Computed values

| Formula | Symmetry | System | Theory | Result | measured |
|---|---|---|---|---|---|
| SnGeSi | P3m1 | +2.4% uniaxial strain along [0001], other dimensions held | revPBE | N(E) within ~0.2 eV of EF 0.035 states/eV per atom | - |
| Al3PAs2 | Imm2 | - | LDA | direction-averaged hole mass mh (harmonic mean) 0.269 m0 | - |
| GeSSe | P3m1 | - | PBE+D3(BJ) | lattice parameter along the a axis 3.512 Å; lattice parameter c 5.846 Å; ρ 4.883 g/cm3; mean nearest-neighbour (NN) spacing 2.481 Å; minimum first-shell distance around Ge 2.454 Å; longest Ge–neighbour distance in the first coordination sphere 2.534 Å | GeSSe (β): density 3.6 g/cm³ (phase obtained by shock compression) |
| ScAlSi2O7 | C2 | - | GLLB-SC | me* 0.74 m0 | - |
| ZrPtS4 | - | sheet, +1.6% uniaxial strain along a shortest lattice vector | PBE | E_vac − E_CBM 5.25 eV | - |
| Gd5Sn2Ge2 | Cmce | - | PBE+U | ΔHf -0.75 eV atom⁻¹ | - |
| ZrCl4 (zirconium(IV) chloride) | P2/c | -2% strain applied along the [100] axis | optB88-vdW | calculated energy band gap 3.34 eV | - |
| GeSb2SeTe3 | - | freestanding sheet, isotropic in-plane strain of +2% | PET-OMAD-S (machine-learned potential) | E_strain 4.369 meV per atom; average in-plane stress σ2D (+ tensile, − compressive) 1.468 N/m | - |